{"compound": "Mg₃CdO₄", "space_group": "P6̄m2", "method": "DFT-PBEsol", "mean electron effective mass [electron masses]": 0.28}
{"compound": "SrCoZn₆", "space_group": "P4/mmm", "method": "DFT-r2SCAN", "density [g/cm³]": 6.164, "mean distance to the nearest neighbour [Å]": 2.603, "lattice constant a [Å]": 4.255, "lattice constant c [Å]": 8.018, "mean distance from the Zn site to its first shell of neighbours [Å]": 2.708}